At the r²SCAN level, hexagonal wurtzite AlN containing yttrium on 25% of cation sites, arranged as whole columns along [0001] (stress-free, Al36Y12N48 cell, single domain) (remark: not checked against measurements) shows an elastic tensor component C$_{11}$ of 278 GPa, an elastic tensor component C$_{12}$ of 135 GPa, an elastic tensor component C$_{13}$ of 105 GPa, an elastic tensor component C$_{33}$ of 284 GPa and an elastic tensor component C$_{44}$ of 90 GPa.
At the r²SCAN+rVV10 level, vacancy-compensated Sc-doped Pca2₁ HfO$_{2}$, Sc on 6.25% of cation sites and vacancies on 1.56% of O sites ((111) film at +2% biaxial strain, one quasi-random Hf30Sc2O63 cell, single domain, axis 1 the long one and 3 along the polarization as counted from fluorite) (remark: not checked against measurements) shows an elastic tensor component C$_{11}$ of 318 GPa, an elastic tensor component C$_{22}$ of 387 GPa, an elastic tensor component C$_{33}$ of 391 GPa, an elastic tensor component C$_{23}$ of 118 GPa, an elastic tensor component C$_{13}$ of 84 GPa and an elastic tensor component C$_{12}$ of 115 GPa.